Simulation summary

rev-vdW-DF2 predicts that the reaction Ru(EtCp)(dmpd)* → Ru(dmpd)* + (EtCp)* on Ru(10-11) (dmpd: 2,4-dimethylpentadienyl) (remark: a lower path, on which other bonds change too, may exist; DFT didn't follow the whole path) has a TS Ru···C distance (bond cleavage) of 2.17 Å, a ν_imag of the transition state (magnitude, slab frozen) of 95 cm^-1, a Q_ads^TS (Bader, net) of -0.19 e and a ΔZPE‡ (forward) of -0.07 eV.